Calculated properties

PBE run on Pb2HfZrO6 (space group R3m), at 1.5 GPa finished: hole mass (harmonic mean over directions) = 0.879 m_e
rev-vdW-DF2 run on Sn₇ZnO₈ (space group Cm) finished: hole mass (harmonic mean over directions) = 2.419 m_e
LDA run on GaAlAs2 (space group Cm), -1% biaxial strain in the (001) plane finished: hole mass (harmonic mean over directions) = 0.179 m_e
r2SCAN run on Sr₂CaTi₂O₇ (space group I4mm) finished: hole mass (harmonic mean over directions) = 1.363 m_e